Crystal, Space group, System, Theory, E_ads of CO (HSE06+D4) [eV]
delafossite CuScO2, R-3m, (01-12) surface, the study of adsorption in HSE06+D4 (starting from r²SCAN's structures), -0.46
spinel CuAl5S8(1 1 0) slab, -, -, the study of adsorption in HSE06+D4 (starting from r²SCAN+rVV10's structures), -0.98
Cd2As3Cl(1 1 0) slab, C2/c, -, the study of adsorption in HSE06+D4 (starting from r²SCAN+rVV10's structures), -0.36
Pt2I3Cl, P21/c, (100) surface, the study of adsorption in HSE06+D4 (starting from r²SCAN+rVV10's structures), -0.26
ThOSe, P4/nmm, (001) surface, the study of adsorption in HSE06+D4 (starting from r²SCAN+rVV10's structures), -0.67
NbSBr(0 0 1) slab, I-4m2, -, the study of adsorption in HSE06+D4 (starting from r²SCAN's structures), -1.02
NdSBr(1 0 0) slab, P21/c, -, the study of adsorption in HSE06+D4 (starting from PBEsol's structures), -0.48
BiCuOSe(1 0 2) slab, P4/nmm, -, the study of adsorption in HSE06+D4 (starting from r²SCAN+rVV10's structures), -0.66